compound & space group & method & calculated least direct gap [eV] \\
\hline
MoSi7Se8S7Cl & P1 & HSE06 & 2.42 \\